{"formula": "LaMoN3", "sg": "R3c", "case": "holes", "xc": "HSE06 + spin-orbit coupling", "thermopower at 900 K for a doping level of 1e+18 cm⁻³ [μV K⁻¹]": 775, "thermopower at 900 K for a doping level of 1e+19 cm⁻³ [μV K⁻¹]": 577, "thermopower at 900 K for a doping level of 1e+20 cm⁻³ [μV K⁻¹]": 380, "thermopower at 900 K for a doping level of 1e+21 cm⁻³ [μV K⁻¹]": 194}
{"formula": "CrO3", "sg": "Ama2", "case": "electrons", "xc": "HSE06 + spin-orbit coupling", "remark": "The electrons are so heavy that they may hop rather than move in bands, which the calculation assumes", "thermopower at 900 K for a doping level of 1e+18 cm⁻³ [μV K⁻¹]": -865, "thermopower at 900 K for a doping level of 1e+19 cm⁻³ [μV K⁻¹]": -666, "thermopower at 900 K for a doping level of 1e+20 cm⁻³ [μV K⁻¹]": -468, "thermopower at 900 K for a doping level of 1e+21 cm⁻³ [μV K⁻¹]": -268}
{"formula": "Ba3CdTa2O9", "sg": "No. 164", "case": "electrons", "xc": "r2SCAN + spin-orbit coupling", "thermopower at 900 K for a doping level of 1e+18 cm⁻³ [μV K⁻¹]": -754, "thermopower at 900 K for a doping level of 1e+19 cm⁻³ [μV K⁻¹]": -557, "thermopower at 900 K for a doping level of 1e+20 cm⁻³ [μV K⁻¹]": -362, "thermopower at 900 K for a doping level of 1e+21 cm⁻³ [μV K⁻¹]": -189}
{"formula": "Ba3As2P", "sg": "No. 189", "case": "electrons", "xc": "HSE06 + spin-orbit coupling", "thermopower at 900 K for a doping level of 1e+18 cm⁻³ [μV K⁻¹]": -528, "thermopower at 900 K for a doping level of 1e+19 cm⁻³ [μV K⁻¹]": -358, "thermopower at 900 K for a doping level of 1e+20 cm⁻³ [μV K⁻¹]": -181, "thermopower at 900 K for a doping level of 1e+21 cm⁻³ [μV K⁻¹]": -68}